Ce3Si2 [P4/mbm] by r2SCAN -> net moment 0.2 μB/atom